First-principles data

[DFT-LDA] BeCdSn2As4 (I-4) (remark: without LO-TO splitting): highest Γ-point phonon frequency = 506 cm^-1
[DFT (PBEsol)] cadmium metastannate (CdSnO3) (R-3c): wavenumber of the lowest-lying optical phonon at the Brillouin zone centre (negative if imaginary) = -85.28 cm^-1
[HSE06 hybrid DFT] TaNbCo6 (Fm-3m) (remark: without LO-TO splitting): highest Γ-point phonon frequency = 316 cm^-1
[DD-PBE0+SOC] SiO2 (Ibam): calculated E_gap = 10.25 eV; vs experiment: SiO2 (hexagonal, P3121): band gap 8.9 eV (direct)
[SevenNet-l3i5 (machine-learned potential)] AgScSnO4 (I-4): Voigt–Reuss–Hill shear modulus = 10.95 GPa, Young's modulus (Voigt–Reuss–Hill average) = 30.37 GPa, elastic stiffness constant C11 = 50.09 GPa, elastic stiffness constant C12 = 36.53 GPa, elastic stiffness constant C13 = 45.09 GPa, elastic stiffness constant C33 = 66.03 GPa
[PBEsol+U] ScZn2SbO6 (R3), ε_[0001] = +3.6%, uniaxial: calculated E_gap = 2.84 eV
[DFT-LDA] TlSe3Cl (R3m): formation enthalpy = -0.07 eV per atom
[HISS] HfCu (P4/nmm): wavenumber of the lowest-lying optical phonon at the Brillouin zone centre (negative if imaginary) = 128.0 cm^-1
[r2SCAN meta-GGA] CsLiTeBr4Cl2 (C2): average volume per atom = 37.1 Å³/atom
[GFN1-xTB (tight binding)] hexagonal-diamond Ge (P63/mmc), +2% uniaxial strain along [1-100]: total energy per atom referenced to zero strain = 2.788 meV atom⁻¹, stress along the uniaxial loading direction (positive for tension) = 1.796 GPa
[HSEsol] Y2SH4 (R-3m): average volume per atom = 11.5 Å³/atom
[optB86b-vdW] Ti2NbAu (Fm-3m): average DOS within approximately ±0.2 eV of the Fermi level = 0.662 states/eV per atom, mean carrier speed at the Fermi energy = 2.861 10⁵ m/s
[rVV10] W2MnS4Se2 (P3m1) (remark: not the ground state): average DOS within approximately ±0.2 eV of the Fermi level = 0.240 states/eV per atom, spin polarisation in the vicinity of the Fermi level = 76.04 %, maximum local spin moment = 1.221 Bohr magnetons
[r2SCAN meta-GGA] Ta2Ru (P4/mmm) (remark: without LO-TO splitting): highest Γ-point phonon frequency = 200 cm^-1
[DFT-LDA] WMoRh2 (P4/mmm) (remark: without LO-TO splitting): highest Γ-point phonon frequency = 227 cm^-1
[DFT-LDA] CsRbNaAlH6 (F-43m) (remark: doubtful: it includes the strain energy of another functional's geometry): E_mix (ref. Rb2NaAlH6 and Cs2NaAlH6, both Fm-3m) = 3.660 meV atom⁻¹